We ran harmonic transition-state theory on optB88-vdW//rev-vdW-DF2 on the reaction cyclo[C(CH2CH3)CH(O)CHCHCHCH]* → PhEt* + O* on Ru(10-11) (PhEt: ethylbenzene) (remark: the same calculation in rev-vdW-DF2 missed its lab check on barriers) and found that its log10 of the forward rate constant in s⁻¹ at 200 °C is 9.0, its log10 of the forward rate constant in s⁻¹ at 300 °C is 9.7, its log10 of the forward rate constant in s⁻¹ at 400 °C is 10.2 and its base-10 logarithm of the per-site reverse rate constant in s⁻¹ at 300 °C and unit coverages is -1.4.